trigonal P₄PtSi₂ [P3̄, no. 147] by r2SCAN+rVV10 => atomic volume 18 Å^3/atom
orthorhombic Cr₂PdRb₂Te₄ [Fddd, no. 70] by r2SCAN+rVV10 => atomic volume 33 Å^3/atom